crystal, space group, system, theory, remark, result
Fe2TiO5, C2/c, "Ni substituting for Fe, 1 in 8", PBEsol, -, total magnetization of the cell 2 μB; maximum local spin moment 3.380 μB
theta-Al2O3, -, "Ge replacing Al (4-fold site), site fraction 1/24", r2SCAN, -, total magnetization of the cell 1 μB; maximum local spin moment 0.170 μB
tetragonal MgAl2O4, #141, "Pd replacing Mg, site fraction 1/4", vdW-DF-cx, -, total magnetization of the cell 2 μB; maximum local spin moment 1.232 μB
wurtzite ZnSe, P63mc, "Pd substituting for Zn, 1 in 18", r2SCAN, -, total magnetization of the cell 2 μB; maximum local spin moment 0.840 μB
alpha-AgGaO2, R-3m, "Se substituting for Ag, 1 in 7", TM, doubtful, total magnetization of the cell 0.259 μB; maximum local spin moment 0.059 μB
monoclinic Mg3Se2Te, #9, "As replacing Se (site 1 of 2), site fraction 1/16", vdW-DF-cx, -, total magnetization of the cell 1 μB; maximum local spin moment 0.276 μB
triclinic W2MoS6, #1, "Cl replacing S (site 5 of 6), site fraction 1/24", r2SCAN+D3(BJ), -, total magnetization of the cell 1 μB; maximum local spin moment 0.347 μB
tetragonal CrPd14Ga, #123, "neutral Cr on the Pd site (site 2 of 5), 32-atom host supercell", PBEsol, doubtful, total magnetization of the cell 8.554 μB
trigonal SrRu2O6, #162, "Os replacing Ru, site fraction 1/6", r2SCAN+rVV10, -, total magnetization of the cell 0.000 μB; maximum local spin moment 1.575 μB
tetragonal SrTiO3, -, "F replacing O (6-fold site), site fraction 1/24", SOGGA, doubtful, total magnetization of the cell 0.439 μB; maximum local spin moment 0.071 μB
orthorhombic MgSiN2, -, "Lu replacing Mg, site fraction 1/8", LMBJ, -, total magnetization of the cell 1 μB; maximum local spin moment 0.307 μB
monoclinic CuTi2O5, #15, "neutral O vacancy (4-fold site), 32-atom host supercell", r2SCAN, doubtful, total magnetization of the cell 2 μB